Calculated properties

## Zr3O in R-3c, +3% biaxial strain in the (11-20) plane
SevenNet-0 (machine-learned potential) results
ΔE vs. the undeformed cell: 12.34 meV per atom
avg. in-plane stress (+ = tension): 3.565 GPa

## L21-TiNi2Al, (001)-plane biaxial strain: -0.8%
MACE-MPA-0 (machine-learned potential) results
ΔE vs. the undeformed cell: 0.590 meV per atom
avg. in-plane stress (+ = tension): -0.904 GPa

## L12 AuCu3 in Pm-3m, shear strain of +2.4% between the [001] and [110] directions
MACE-MPA-0 (machine-learned potential) results
ΔE vs. the undeformed cell: 1.667 meV per atom
shearing stress: 1.637 GPa

## monoclinic ZrO2 in P21/c, +6.75% shear strain between [100] and [010]
PET-OMat-S (machine-learned potential) results
ΔE vs. the undeformed cell: 19.19 meV per atom
shearing stress: 7.382 GPa

## TaVMo in Imma, shear strain of +1.2% between the [010] and [001] directions
MACE-MPA-0 (machine-learned potential) results
ΔE vs. the undeformed cell: 0.643 meV per atom
shearing stress: 1.082 GPa

## Ni2In-type MnFeGe in P63/mmc, +1% uniaxial strain along [1-100]
MACE-MPA-0 (machine-learned potential) results
ΔE vs. the undeformed cell: 0.538 meV per atom
uniaxial stress (tension positive): 1.324 GPa

## In2Al3As3Sb2 in Imm2, +1% biaxial strain in the (001) plane
PET-OMat-S (machine-learned potential) results
ΔE vs. the undeformed cell: 1.279 meV per atom
avg. in-plane stress (+ = tension): 0.715 GPa

## KLaZrSnO6 in I-4, (110)-plane biaxial strain: +2%
CHGNet 0.3.0 (machine-learned potential) results
ΔE vs. the undeformed cell: 9.209 meV per atom
avg. in-plane stress (+ = tension): 5.072 GPa

## TiRh7 in Fm-3m, (110)-plane biaxial strain: -1%
r2SCAN+SOC results
ΔE vs. the undeformed cell: 5.054 meV per atom
avg. in-plane stress (+ = tension): -5.910 GPa

## tin(II) oxide (SnO) in Pmn21, shear strain of +3.6% between the [001] and [010] directions
MACE-MPA-0+D3(BJ) (machine-learned potential) results
ΔE vs. the undeformed cell: 0.774 meV per atom
shearing stress: 0.362 GPa

## RbAuF6 in R-3, (0001)-plane biaxial strain: +0.5%
PBEsol results
ΔE vs. the undeformed cell: -0.215 meV per atom
avg. in-plane stress (+ = tension): 0.166 GPa

## rhombohedral bismuth iron oxide in R3c, shear strain of +5.4% between the [0001] and [11-20] directions
MACE-MPA-0+D3(BJ) (machine-learned potential) results
ΔE vs. the undeformed cell: 5.688 meV per atom
shearing stress: 2.603 GPa

## Cd3Hg2S3Te2 in I-4m2, +1.2% uniaxial strain along [001]
PBEsol results
ΔE vs. the undeformed cell: 0.273 meV per atom
uniaxial stress (tension positive): 0.293 GPa

## Ga2Al6N6AsP in Cm, [100] axis strained uniaxially by +2%
SOGGA results
ΔE vs. the undeformed cell: 3.828 meV per atom
uniaxial stress (tension positive): 4.820 GPa

## NaLiZnTe2 in P3m1, (0001)-plane biaxial strain: -1.5%
PET-OMAD-S (machine-learned potential) results
ΔE vs. the undeformed cell: 2.566 meV per atom
avg. in-plane stress (+ = tension): -1.091 GPa

## CaCu2O3 in Pmmn, -0.5% biaxial strain in the (001) plane
MACE-MPA-0 (machine-learned potential) results
ΔE vs. the undeformed cell: 0.343 meV per atom
avg. in-plane stress (+ = tension): -0.863 GPa